We ran HSE12 on Hg3 S5 Se3 Zn5 in P3m1, No. 156 (+1% equibiaxial strain in (0001)) and found that its calculated smallest direct gap is 1.070 eV.